Computed values

1. orthorhombic strontium bismuth tantalate (#36), point defect Agᵢ: r2SCAN meta-GGA shortest Ag–O bond length, q = +3 2.00 Å, shortest Ag–O bond length, q = +2 2.14 Å, shortest Ag–O bond length, q = +1 2.17 Å
2. ferroelectric lithium niobate, point defect Ag_{Nb}: r2SCAN meta-GGA shortest Ag–O bond length, q = -3 2.10 Å, off-center distance of the Ag dopant, charge state -3 0.06 Å, shortest Ag–O bond length, q = -4 2.19 Å, off-center distance of the Ag dopant, charge state -4 0.07 Å
3. HfSiO4 (I41/amd), Ag on Si's site: HSE06 hybrid DFT shortest Ag–O bond length, q = +1 1.86 Å, off-center distance of the Ag dopant, charge state +1 1.01 Å, shortest Ag–O bond length, q = -1 1.85 Å, off-center distance of the Ag dopant, charge state -1 0.59 Å, shortest Ag–O bond length, q = -2 1.91 Å, off-center distance of the Ag dopant, charge state -2 0.65 Å
4. ZrSiO4 (I41/amd), Ag on Zr's site: DD-RSH-CAM (remark: this charge state isn't settled) shortest Ag–O bond length, q = -3 2.31 Å, off-center distance of the Ag dopant, charge state -3 0.00 Å